Computed values

formula & symmetry & case & method & remark & result \\
\hline
MgO & Fm-3m & Li on Mg's site next to interstitial H, charge -1, spin 1/2, about C3v symmetry, nucleus: H with 1 Li at 1.69 Å, 3 O at 1.90 Å and 3 Mg at 1.97 Å, part of the defect and with the most spin & DD-PBE0 on HSE06 geometries & this charge is never the stable one & isotropic component of the ¹H hyperfine tensor 1233 MHz; ¹H dipolar hyperfine coupling T (A∥ = a$_{iso}$ + 2T) 7.11 MHz; N↑ − N↓ in the atom's Voronoi cell 0.542 electrons \\
ZrN & Fm-3m & O trapped at a vacancy of Zr, O next to 3 Zr and 4 N, including the vacancy's formation, O taken from H2O with release of H2, removed Zr referred to the pure element & r²SCAN & not checked against measurements; a site further from the vacancy may bind it more & heat of solution without zero-point correction 4.09 eV; ZPE-corrected solution energy 3.89 eV \\
first transition state of the HF$_{2}$⁻ (with NH$_{4}$⁺) cleavage of the Si-N bond in Si(CH$_{3}$)(OH)$_{2}$-NHSiH$_{3}$, a cluster model of SiCN, in water & - & 3 further explicit waters, etchant at 1 mol/L, its parts already together, associative path; at this point: Si-F forms & ωB97M-V/SMD//B3LYP-D4 & - & Si-N WBO (bond to leaving group) 0.72; intrinsic atomic orbital partial charge on the central silicon atom 1.75 e; IAO charge on the leaving N -1.16 e; Wiberg index for the partially formed Si-F bond 0.21 \\
4H-SiC & - & Ti-for-Si substitution adjacent to a Cl-for-C substitution, 4H polytype, charge +1, spin 1, on the quasi-cubic site of C and the quasi-cubic site of Si, about Cs symmetry, nucleus: C with 4 Si at 1.86 to 1.89 Å, 6.72 Å from the atom with the most spin, mean of 2 alike & DD-PBE0 on HSE06 geometries & the ground state is unsure & isotropic ¹³C hyperfine coupling constant 18.3 MHz; ¹³C anisotropic hyperfine parameter b (A∥ = a + 2b) 0.62 MHz; N↑ − N↓ in the atom's Voronoi cell 0.016 electrons \\
HF$_{2}$⁻-induced splitting of the Si–N bond of the water-solvated silicon nitride cluster Si(NH$_{2}$)$_{2}$F-NHSiH$_{3}$ & - & 6 added explicit waters, c(etchant) = 1 mol/L, along the associative path & ωB97M-V/SMD//B3LYP-D4 & this method missed its lab check & free energy of the second transition state (formation of the Si–O bond) relative to the isolated reactants at 25 °C 17.1 kJ/mol; Gibbs free energy change from the separated reactants to the second intermediate, an adduct, at 25 °C 12.3 kJ/mol; G(TS3, 2 H transfers) − ΣG(isolated reactants) at 25 °C 18.1 kJ/mol \\
CHCCH(ads) → CHC(ads) + CH(ads) on Rh(100) & - & - & RPBE//rev-vdW-DF2 & - & E$_{a}$ from the adsorbed reactant 0.93 eV \\
TiN(100) surface, no adsorbates or surface termination groups & - & reaction AlCl3 → AlCl2* + Cl* (dissociative adsorption), 1.16 nm² surface cell & r2SCAN+rVV10 & - & TS bond length of the Al–Cl bond that is cleaved 3.94 Å; lower bound on the imaginary mode frequency at the first-order saddle point 66 cm-1 \\
monoclinic ZrO$_{2}$ & - & Y-for-Zr substitution, charge 0, spin 1/2, about C1 symmetry, nucleus: Y with 7 O at 2.17 to 2.37 Å, part of the defect, 2.37 Å from the atom with the most spin & PBEsol on HSE06 geometries & a lower, rearranged state exists; the isotropic part lacks core polarization & isotropic HFCC of ⁸⁹Y 2.57 MHz; ⁸⁹Y uniaxial hyperfine constant (A∥ − a$_{iso}$)/2 0.05 MHz \\
a-Al$_{2}$O$_{3}$/a-InGaZn$_{4}$O$_{7}$ stack & - & O atom (bonded to 1 H at 0.98 Å and 2 Al at 1.80 to 1.86 Å; bonded to the added H; 3.1 Å into the amorphous Al2O3 from the interface) at an O vacancy with added H (charge +3; 3.7 Å into the amorphous Al2O3 from the interface) in a stack & HSE06 ΔSCF & atoms' shifts narrowly missed their lab check; one small model of the interface; includes a wider rearrangement of the stack; atoms move off their sites; the passivant doesn't stay bonded at the defect; a lower structure may be missing & O 1s core-level shift with respect to the mean binding energy in the interior of a-Al$_{2}$O$_{3}$ without the defect 2.77 eV \\
the reaction Ir(CH3C(O)CHC(CH2)O)(acac)* → Ir(acac)* + CH3C(O)CHC(CH2)O* on Al/Ir-terminated IrAl(110) & - & acac: acetylacetonate & rev-vdW-DF2 & this method missed its lab check & E$_{a}$ from the adsorbed reactant 0.67 eV \\
gaseous WO2(OOH)Cl & - & - & ωB97X-D3(BJ) & - & μ$_{tot}$ 3.07 D \\
wurtzite AlN with Hf on 2.08% of the cation sites and C on 2.08% of the anion sites & - & zero stress, one Al$_{47}$HfCN$_{47}$ SQS supercell, coherent switching path through the planar layered-hexagonal structure & GGA-PBEsol & the same calculation in r2SCAN+rVV10 missed its lab check; real films switch at far lower fields & ideal coercive field from the steepest point of the switching energy profile, forward 26.3 MV/cm; intrinsic coercive field from the maximum slope of the switching path, backward 25.5 MV/cm \\
Si2H6 adsorbed on Si-terminated NiSi2(111) precovered with 7.8 CO per nm² & - & 1.15 nm² cell & optB88-vdW//rev-vdW-DF2 & the same calculation in rev-vdW-DF2 missed its lab check on clean surfaces; the surface itself rearranges; the layer rearranges into a lower form than its reference; the layer has a lower arrangement that the search missed; the layer is metastable & E$_{ad}$ (negative = bound) -0.63 eV; change in adsorption energy relative to the clean surface (positive = weaker binding) -0.20 eV \\
amorphous InGaZnO$_{4}$ surface with 6.9 OH groups per nm² & - & band of the Ga-O stretch of OH bonded to Ga (the lower in wavenumber of 2 such; one mode per cell) at the reacting site after the step O-ZrCl3* + H2O → O-ZrCl2(OH)* + HCl (earlier: ZrCl4 binds at O-H and loses Cl as HCl), cell area 1.2 nm² & r2SCAN+rVV10 & one small patch, and a learned potential made the glass; other bonds also changed, which the equation doesn't show; the product may have lower forms & mean internuclear distance r of the bonds taking part in the stretch 1.816 Å; interatomic force constant along the bond axis, from the Cartesian Hessian 17.2 eV/Å² \\
hydrogenated a-Si containing 10 atomic percent hydrogen (represented by H$_{12}$Si$_{108}$) & - & reaction Si-H + HCl → Si-Cl + H2 of one molecule with one Si-H bond, at a single 1.49 Å bond chosen to give a low transition state, with the attacked Si bonded to H at 1.49, Si at 2.40, Si at 2.44 and Si at 2.47 Å and the departing H bonded to 1 Si & r2SCAN on r2SCAN+rVV10 geometries & barely checked against measurements; a learned potential made the glass; other bonds change too; some cells of the glass have a lower form; probably about 0.2 eV too low, to judge by coupled cluster on molecules; the highest of 2 saddles; a higher saddle may lie on the way & TS energy (relative to the isolated molecule and bare glass) 0.89 eV \\
protonolysis reaction IrHF$_{5}$(g) + H$_{2}$(g) → IrH$_{2}$F$_{4}$(g) + HF(g) & - & - & ωB97X-D3(BJ) & a species has a lower, rearranged form & reaction entropy change ΔS at 298 K and a pressure of 1 bar 25.3 J/(mol K); ΔZPE_rxn 12.4 kJ/mol \\